- Ag9 In2 Zn1 (P4/mmm, No. 123), neutral missing In atom (v_{In}), 24-atom cell, from the pure elements: HSE06 (remark: doubtful: it includes the strain energy of another functional's geometry) formation energy E_f 0.8 eV